Calculated properties

monoclinic SnZn2Te2Se2 (P2, No. 3) / OFR2 / formation energy from the elements -0.4 eV atom⁻¹
Pb2GeSSe2 (Imm2) / vdW-DF / formation energy from the elements -0.6 eV atom⁻¹
hexagonal ordered Hf0.25Zr0.5Ti0.25N (P-6m2, No. 187) / DFT (PBEsol) / formation energy from the elements -1.8 eV atom⁻¹
rhombohedral ordered Ta0.8Nb0.2 (R-3m, No. 166) / MACE-MPA-0 (machine-learned potential) / formation energy from the elements 0.0 eV atom⁻¹